DFT results

Y2Ni2O7 (space group Fd-3m), neutral Y vacancy, 44-atom cell | optPBE-vdW | net μ_spin per cell: 3 μB | largest local spin magnetic moment μ_spin: 0.348 μB
Bi2O2Se (space group I4/mmm), Be substituting for Bi, 1 in 10 | HSE06 (remark: doubtful) | net μ_spin per cell: 0.000 μB | largest local spin magnetic moment μ_spin: 0.000 μB
Mg2Zn3SSe4 (space group R3m), neutral magnesium-site vacancy (site 2 of 2), 40 atoms/cell | PBEsol (remark: doubtful) | net μ_spin per cell: 0.406 μB | largest local spin magnetic moment μ_spin: 0.090 μB
Cs2LiPO4 (space group Cmc2_1), lithium-site platinum, 1 out of 4 | r2SCAN+D3(BJ)-ATM | net μ_spin per cell: 1 μB | largest local spin magnetic moment μ_spin: 0.561 μB
β-MgMoO4 (space group C2/m), Ga substituting for Mg (site 2 of 2), 12.5% Ga | GAM | net μ_spin per cell: 1 μB | largest local spin magnetic moment μ_spin: 0.557 μB
CaPbHf2O6 (calcium lead hafnium oxide) (space group Imm2), calcium-site silver, 1 out of 4 | AM05 (remark: doubtful) | net μ_spin per cell: 0.003 μB | largest local spin magnetic moment μ_spin: 0.000 μB
2H-molybdenum disulfide, molybdenum-site cobalt, 1 out of 8 | HSE06 (remark: doubtful: the k-mesh, or the interpolation on it, may be too coarse) | net μ_spin per cell: 1 μB
tellurium trioxide (space group R-3c), tellurium-site zirconium, 1 out of 8 | r2SCAN-L | net μ_spin per cell: 2 μB | largest local spin magnetic moment μ_spin: 0.126 μB
potassium tantalate (space group Cmmm), neutral tantalum-site vacancy, 40 atoms/cell | TASK | net μ_spin per cell: 1.004 μB | largest local spin magnetic moment μ_spin: 0.378 μB
Rb2NaTlF6 (rubidium sodium thallium fluoride) (space group Fm-3m), thallium-site tin, 1 out of 4 | r²SCAN (remark: doubtful) | net μ_spin per cell: 0.408 μB | largest local spin magnetic moment μ_spin: 0.033 μB
BaZrO3 (space group Imma), Sc substituting for Zr, 1 in 8 | LDA (remark: doubtful) | net μ_spin per cell: 0.280 μB | largest local spin magnetic moment μ_spin: 0.026 μB
barite (barium sulfate), neutral barium-site vacancy, 48 atoms/cell | optB88-vdW | net μ_spin per cell: 2 μB | largest local spin magnetic moment μ_spin: 0.177 μB
Ca3RhFeO6 (calcium rhodium iron oxide) (space group R-3c), neutral iron-on-rhodium antisite defect, 44 atoms/cell | r²SCAN | net μ_spin per cell: 25 μB | largest local spin magnetic moment μ_spin: 3.972 μB
gray selenium, substitutional manganese, dopant: Mn, 11.1% | GAM | net μ_spin per cell: 3 μB | largest local spin magnetic moment μ_spin: 3.410 μB
pyrite-type zinc peroxide, zinc-site copper, 1 out of 16 | r²SCAN | net μ_spin per cell: 1 μB | largest local spin magnetic moment μ_spin: 0.598 μB
M-type lutetium tantalate, tantalum-site manganese, 1 out of 4 | BEEF-vdW | net μ_spin per cell: 1.999 μB | largest local spin magnetic moment μ_spin: 1.671 μB
SrCaMnSe3 (strontium calcium manganese selenide) (space group Cmcm), selenium-site iodine (6-fold site), 1 out of 18 | PBEsol (remark: not the ground state) | net μ_spin per cell: 29 μB | largest local spin magnetic moment μ_spin: 4.060 μB
La3AgSnS7 (lanthanum silver tin sulfide) (space group P6_3), sulfur-site chlorine (site 2 of 3), 1 out of 14 | LDA | net μ_spin per cell: 1 μB | largest local spin magnetic moment μ_spin: 0.373 μB
Sn3Ge11Si2 (space group P3m1), tin-site indium (site 1 of 3), 1 out of 9 | HSE06 (remark: doubtful) | net μ_spin per cell: 0.500 μB | largest local spin magnetic moment μ_spin: 0.033 μB
CrAl (space group Pnma), neutral Al-on-Cr antisite (next to 10 Al and 4 Cr), 32-atom cell | PBEsol (remark: doubtful: the moment doesn't fit the electron count, so bands are partly filled on this k-mesh) | net μ_spin per cell: 1.348 μB | largest local spin magnetic moment μ_spin: 0.944 μB
KBPO4F (space group Cc), neutral phosphorus-site vacancy, 48 atoms/cell | TM | net μ_spin per cell: 1.002 μB | largest local spin magnetic moment μ_spin: 0.685 μB
Mn4ZnN3 (manganese zinc nitride) (space group P6_3/mmc), zinc-site cadmium, dopant: Cd, 16.7% | HISS | net μ_spin per cell: 96.89 μB | largest local spin magnetic moment μ_spin: 4.000 μB
MgVO3 (magnesium vanadium oxide) (space group Cmcm), magnesium-site molybdenum, dopant: Mo, 25% | rMS-RPBEl | net μ_spin per cell: 6 μB | largest local spin magnetic moment μ_spin: 2.109 μB
MnBi2GeS6 (space group R3), neutral Bi vacancy (site 1 of 2), 30-atom cell | PBEsol (remark: not the ground state; doubtful: the moment doesn't fit the electron count, so bands are partly filled on this k-mesh) | net μ_spin per cell: 8.271 μB | largest local spin magnetic moment μ_spin: 2.789 μB